We ran RPBE//rev-vdW-DF2 on atomic F on F-precovered Mo(110) (10.7 F/nm²) (simulation cell of 1.12 nm² in the surface plane) (remark: the same calculation in rev-vdW-DF2 missed its lab check on clean surfaces; the layer rearranges into a higher form than its reference, and a lower one may exist; the layer has a lower arrangement that the search missed) and found that its Ead (negative = bound) is -4.41 eV and its change in E_ads with respect to the pristine surface (positive = less strongly bound) is 0.20 eV. We ran r2SCAN+rVV10 on the reaction RuO4 → RuO3* + O* at a full inhibitor layer of benzenethiol (bound by PhSH → C6H5S* + ½ H2; 5.4 per nm²), less one molecule per cell, on clean Cu(111) (lateral cell area: 1.48 nm²) (remark: not checked against measurements; the inhibitors move aside, over an unknown barrier) and found that its reaction energy from the separated reactants to the adsorbed products is -2.51 eV. We ran LAK on r2SCAN geometries on an O atom (bonded to 2 In and 1 Ga; 2.61 Å from the defect) at interstitial H (charge -1; as a hydroxyl; nearest metals In at 2.5 Å, Ga at 2.5 Å, Ga at 2.6 Å, Zn at 2.6 Å and In at 3.1 Å) in low-density a-InGaZnO4 (ρ = 5.53 g/cm³) (remark: such values missed their lab check; a learned potential made the glass; metals trap two of the electrons, and in HSE06 such forms are almost never as stable as charge +1; includes a lasting rearrangement of the glass) and found that its NQCC C_Q for ¹⁷O is 4.64 MHz. When Nb on Zn's site in wurtzite ZnO [P63mc] (charge +3, atom: O with 1 Nb at 1.89 Å and 3 Zn at 2.09 to 2.22 Å, 1.9 Å from the defect) is calculated with HSE06 ΔSCF on r2SCAN geometries (remark: such values missed their lab check), the EB(O 1s) − EB(O 1s, perfect crystal) is 2.25 eV. When rutile TiO2 with 2 Sc for Ti and 1 O vacancy in 8 formula units (lowest arrangement found, (110) film clamped to the lattice of MoO2, space group Cm) is calculated with DFT (LDA) (remark: not checked against measurements; for one orientation of the dopants), the E(strained) − E(stress-free) is 279.2 meV per formula unit, the avg. in-plane stress (tensile +, compressive −) is -3.1 GPa, the strain applied to the film plane via the basal-plane lattice parameter (tension positive) is 4.75 % and the in-plane strain ε∥ applied via c (> 0 for tension) is -8.77 %. We ran r2SCAN-D4/SMD//B3LYP-D4 on the aqueous reaction H3PO4 + Zn(OH)(OGa(OH)2(H2O))(H2O)2 → Zn(OH)(OP(O)(OH)2)(H2O)2 + Ga(OH)3(H2O) (undissociated species, c = 1 mol/L, pure H2O as implicit solvent only) (remark: checked against only a few measurements) and found that its Gibbs free energy of reaction at 25 °C is -1.4 kJ/mol. When a short-circuited MoSi2(001)/Hf0.5Zr0.5O2(001)/MoSi2(001) capacitor with a ferroelectric Pca2_1 film and Si-terminated electrodes (8 cation planes thick, ordered alloy, tetragonal MoSi2 strained to fit the film, abrupt single-domain model, polarization counted from cubic fluorite, at the interface that the polarization points away from) is calculated with r2SCAN+rVV10 (remark: not checked against measurements), the Zr(film)–Si(electrode) contacts per unit interface area is 3.8 per nm², the minimum distance between Zr in the film and Si in the electrode is 2.76 angstrom, the average Zr–Si contact length (Zr in the film, Si in the electrode) is 3.06 angstrom, the Hf(film)–Si(electrode) contacts per unit interface area is 5.7 per nm², the minimum distance between Hf in the film and Si in the electrode is 2.87 angstrom and the average Hf–Si contact length (Hf in the film, Si in the electrode) is 3.17 angstrom. We ran r2SCAN-D4/SMD//B3LYP-D4 with no outer waters on the aqueous conversion of [Hf(CH3O3S)(OH)3(H2O)2] (distorted octahedral, singlet, ligand bound by 1 sulfuryl O) to [Hf(CH3O3S)(OH)3(H2O)] (octahedral, singlet, ligand bound by 2 sulfuryl O) (balanced by liquid water; ligand, in any protonation state: methanesulfonate) (remark: not checked against measurements) and found that its ΔG°(25 °C) is 18.2 kJ/mol.